Simulation summary

With r2SCAN molecular dynamics, we obtain for one impact of a neutral 25 eV Xe atom on Si(100)-(2×1) surface with all dimers doubly occupied by Cl (one per dimer atom) (incident along the normal, aimed at a point 0.1 Å from the highest Si atom, on a line that passes 0.75 Å from Cl 1.9 Å above the top and 0.10 Å from Si at the top, slab at 0 K) (remark: one trajectory, not a mean) a maximum depth d$_{max}$ of Xe below the topmost host atom (negative above it) of -0.10 angstrom, a minimum projectile–Cl separation during the impact of 2.14 angstrom, a minimum projectile–Si separation during the impact of 2.46 angstrom, a peak recoil kinetic energy of any single Si atom in the slab of 1.64 eV and a peak recoil kinetic energy of any single Cl atom in the slab of 11.66 eV.